Calculated properties

With LAK on r2SCAN geometries, we obtain for GaAs (F-43m) with S on 3.7% of the As sites (8.1×10²⁰ cm⁻³) (periodic array of neutral dopants, at the undoped r2SCAN lattice, no spin-orbit coupling) (remark: not checked against measurements) an undoped-host L-valley offset EL − Ec of 0.272 eV and a L-valley energy shift with respect to the CB edge due to doping of 0.150 eV.